compound & symmetry & method & result \\
\hline
orthorhombic ZnLuRbSe3 & Cmcm & r2SCAN+rVV10 & formation energy -1.60 eV/atom \\
orthorhombic TaCa2N3 & Cmc21 & r2SCAN meta-GGA & electron effective mass along c 0.41 mₑ; electron effective mass along [100] 0.42 mₑ; electron effective mass m_e* along the b direction 1.9 mₑ \\
Ba3Ca3Mn2N8 & P212121 & r2SCAN meta-GGA & formation energy -0.93 eV/atom \\
orthorhombic Nb2BaF11 & Ibam & r2SCAN meta-GGA & DOS at E_F 0.091 per eV per atom \\
rhombohedral NiCr3O6H6Cl2 & R-3m & r2SCAN+U & saturation magnetic polarisation J_s 0.58 T \\
orthorhombic BiGa2Pt3 & Cmcm & r2SCAN meta-GGA & reflectivity (450 nm) 53 %; reflectivity (550 nm) 57 %; reflectivity (633 nm) 60 %; reflectivity (650 nm) 61 % \\
Tm15S22 & C2/m & r2SCAN meta-GGA & bare conduction-electron plasma energy E_p 1.27 eV; lowest unscreened intraband plasma energy over electric-field directions 0.32 eV; ħω of the lowest plasmon 0.76 eV; interband threshold energy E_ib 2.65 eV; energy width of the transparent range above the plasmon 1.89 eV; fraction of incident sunlight absorbed by an opaque specimen 80 % \\
orthorhombic N2H8CrF5 & Pnma & r2SCAN+U+rVV10 & total magnetic moment per atom 0.19 μB per atom \\